Calculated properties

When Mg3Rh3Ge (No. 166) is calculated with r2SCAN, the elastic constant (C11) is 233 GPa, the elastic constant (C12) is 86.8 GPa, the elastic constant (C13) is 76.9 GPa, the elastic constant (C33) is 189 GPa, the elastic constant (C44) is 67.1 GPa and the elastic constant (C14) is -0.5 GPa.

We ran r2SCAN on Ca2MgS3 (No. 71) and found that its elastic constant (C44) is 39.0 GPa, its elastic constant (C55) is 48.5 GPa and its elastic constant (C66) is 39.7 GPa.

When CuCo2F9 (C2) is calculated with r2SCAN+U, the elastic constant (C44) is 86.6 GPa, the elastic constant (C55) is 84.2 GPa, the elastic constant (C66) is 53.1 GPa, the elastic constant (C15) is -46.5 GPa, the elastic constant (C25) is 40.5 GPa and the elastic constant (C35) is 1.9 GPa.

When C6H2KN3O7 (No. 11) is calculated with r2SCAN+rVV10, the elastic constant (C46) is -1.3 GPa.

When Sr2La2In3 (No. 166) is calculated with r2SCAN, the elastic constant (C11) is 55.4 GPa, the elastic constant (C12) is 32.6 GPa, the elastic constant (C13) is 18.1 GPa, the elastic constant (C33) is 44.7 GPa, the elastic constant (C44) is 14.4 GPa and the elastic constant (C14) is -7.5 GPa.

We ran r2SCAN+U+rVV10 on Mn2ZrF8·6H2O (No. 15) and found that its elastic constant (C44) is 15.2 GPa, its elastic constant (C55) is 14.4 GPa, its elastic constant (C66) is 14.6 GPa, its elastic constant (C15) is -2.0 GPa, its elastic constant (C25) is -3.1 GPa and its elastic constant (C35) is 2.6 GPa.

When C8H8Ag2N6O11Zn (No. 2) is calculated with r2SCAN+rVV10, the elastic constant (C24) is -11.8 GPa, the elastic constant (C25) is -0.9 GPa, the elastic constant (C26) is 2.1 GPa, the elastic constant (C34) is -22.3 GPa, the elastic constant (C35) is -12.6 GPa and the elastic constant (C36) is -2.0 GPa.

We ran r2SCAN on Sc2PdCuGa4 (No. 38) and found that its elastic constant (C11) is 170 GPa, its elastic constant (C12) is 97.2 GPa, its elastic constant (C13) is 65.7 GPa, its elastic constant (C22) is 202 GPa, its elastic constant (C23) is 57.5 GPa and its elastic constant (C33) is 207 GPa.

We ran r2SCAN on Y4Pd2Cu (No. 166) and found that its elastic constant (C11) is 103 GPa, its elastic constant (C12) is 60.0 GPa, its elastic constant (C13) is 59.0 GPa, its elastic constant (C33) is 94.7 GPa, its elastic constant (C44) is 35.0 GPa and its elastic constant (C14) is 9.3 GPa.

We ran r2SCAN+U on Mg11Mn2O13 (No. 71) and found that its elastic constant (C11) is 334 GPa, its elastic constant (C12) is 99.4 GPa, its elastic constant (C13) is 56.8 GPa, its elastic constant (C22) is 293 GPa, its elastic constant (C23) is 104 GPa and its elastic constant (C33) is 339 GPa.

We ran r2SCAN+rVV10 on C9H10N4O (No. 2) and found that its elastic constant (C45) is -4.2 GPa, its elastic constant (C46) is -1.3 GPa and its elastic constant (C56) is 4.2 GPa.

We ran r2SCAN on SrScS2 (No. 166) and found that its elastic constant (C11) is 134 GPa, its elastic constant (C12) is 36.0 GPa, its elastic constant (C13) is 51.6 GPa, its elastic constant (C33) is 136 GPa, its elastic constant (C44) is 66.1 GPa and its elastic constant (C14) is 19.5 GPa.

We ran r2SCAN on ZnPbP14 (No. 62) and found that its elastic constant (C44) is 25.3 GPa, its elastic constant (C55) is 17.4 GPa and its elastic constant (C66) is 9.7 GPa.

We ran r2SCAN+rVV10 on Cd2SeS (I-42d) and found that its elastic constant (C11) is 69.3 GPa, its elastic constant (C12) is 52.9 GPa, its elastic constant (C13) is 53.0 GPa, its elastic constant (C33) is 69.3 GPa, its elastic constant (C44) is 23.2 GPa and its elastic constant (C66) is 22.8 GPa.

When BiSb3O9 (No. 11) is calculated with r2SCAN, the elastic constant (C46) is 1.8 GPa.

We ran r2SCAN on VPt7Ge2 (No. 139) and found that its elastic constant (C11) is 297 GPa, its elastic constant (C12) is 190 GPa, its elastic constant (C13) is 180 GPa, its elastic constant (C33) is 242 GPa, its elastic constant (C44) is 78.1 GPa and its elastic constant (C66) is 130 GPa.

We ran r2SCAN+rVV10 on C30H22Cl4CuN8O4 (No. 2) and found that its elastic constant (C24) is -1.8 GPa, its elastic constant (C25) is -1.2 GPa, its elastic constant (C26) is -12.9 GPa, its elastic constant (C34) is -5.4 GPa, its elastic constant (C35) is 7.8 GPa and its elastic constant (C36) is -2.6 GPa.

We ran r2SCAN+rVV10 on SnSb4Se7 (No. 164) and found that its elastic constant (C11) is 90.4 GPa, its elastic constant (C12) is 26.3 GPa, its elastic constant (C13) is 21.6 GPa, its elastic constant (C33) is 40.9 GPa, its elastic constant (C44) is 22.4 GPa and its elastic constant (C14) is 10.7 GPa.

We ran r2SCAN on Zr5Mn4Al (No. 47) and found that its elastic constant (C44) is 73.1 GPa, its elastic constant (C55) is 41.3 GPa and its elastic constant (C66) is 80.4 GPa.

When C8H26Br6O4S4Te (No. 2) is calculated with r2SCAN+rVV10, the elastic constant (C11) is 20.4 GPa, the elastic constant (C12) is 8.9 GPa, the elastic constant (C13) is 7.4 GPa, the elastic constant (C22) is 18.0 GPa, the elastic constant (C23) is 6.2 GPa and the elastic constant (C33) is 17.6 GPa.

We ran r2SCAN on MgGaAs (No. 5) and found that its elastic constant (C44) is 30.8 GPa, its elastic constant (C55) is 29.2 GPa, its elastic constant (C66) is 24.8 GPa, its elastic constant (C15) is -3.7 GPa, its elastic constant (C25) is 2.9 GPa and its elastic constant (C35) is 2.3 GPa.

When ScHf2Pd4Si4 (No. 71) is calculated with r2SCAN, the elastic constant (C44) is 82.9 GPa, the elastic constant (C55) is 83.8 GPa and the elastic constant (C66) is 96.9 GPa.

When V5Se2S2 (No. 12) is calculated with r2SCAN, the elastic constant (C11) is 158 GPa, the elastic constant (C12) is 16.1 GPa, the elastic constant (C13) is 21.6 GPa, the elastic constant (C22) is 125 GPa, the elastic constant (C23) is 14.9 GPa and the elastic constant (C33) is 147 GPa.

We ran r2SCAN+rVV10 on CrPTeS3 (No. 12) and found that its elastic constant (C44) is 12.4 GPa, its elastic constant (C55) is 7.7 GPa, its elastic constant (C66) is 38.8 GPa, its elastic constant (C15) is 3.7 GPa, its elastic constant (C25) is -3.7 GPa and its elastic constant (C35) is 0.8 GPa.

When manganese(III) arsenate (MnAsO4) (No. 65) is calculated with r2SCAN+U, the elastic constant (C44) is 59.7 GPa, the elastic constant (C55) is 168 GPa and the elastic constant (C66) is 30.3 GPa.

When Au2ZnBi (No. 11) is calculated with r2SCAN, the elastic constant (C11) is 128 GPa, the elastic constant (C12) is 90.9 GPa, the elastic constant (C13) is 72.4 GPa, the elastic constant (C22) is 132 GPa, the elastic constant (C23) is 70.4 GPa and the elastic constant (C33) is 103 GPa.

We ran r2SCAN on PrB2O4Cl (No. 2) and found that its elastic constant (C24) is -14.0 GPa, its elastic constant (C25) is -2.1 GPa, its elastic constant (C26) is -4.8 GPa, its elastic constant (C34) is 3.2 GPa, its elastic constant (C35) is -0.5 GPa and its elastic constant (C36) is 11.2 GPa.

We ran r2SCAN on Ti3PdPt2In2Al (Amm2) and found that its elastic constant (C44) is 70.0 GPa, its elastic constant (C55) is 78.3 GPa and its elastic constant (C66) is 73.8 GPa.

We ran r2SCAN on ScHfSi2 (No. 38) and found that its elastic constant (C11) is 249 GPa, its elastic constant (C12) is 103 GPa, its elastic constant (C13) is 46.6 GPa, its elastic constant (C22) is 211 GPa, its elastic constant (C23) is 63.4 GPa and its elastic constant (C33) is 306 GPa.

When ScGa2Ge (No. 123) is calculated with r2SCAN, the elastic constant (C11) is 130 GPa, the elastic constant (C12) is 60.6 GPa, the elastic constant (C13) is 62.6 GPa, the elastic constant (C33) is 125 GPa, the elastic constant (C44) is 32.8 GPa and the elastic constant (C66) is 24.2 GPa.

We ran r2SCAN+rVV10 on C12H8Ag2FeN8 (C2/c) and found that its elastic constant (C44) is 13.4 GPa, its elastic constant (C55) is 34.5 GPa, its elastic constant (C66) is 8.1 GPa, its elastic constant (C15) is -26.6 GPa, its elastic constant (C25) is 8.6 GPa and its elastic constant (C35) is -8.9 GPa.

When Ta2Ga3 (No. 12) is calculated with r2SCAN, the elastic constant (C11) is 300 GPa, the elastic constant (C12) is 85.6 GPa, the elastic constant (C13) is 72.4 GPa, the elastic constant (C22) is 230 GPa, the elastic constant (C23) is 137 GPa and the elastic constant (C33) is 237 GPa.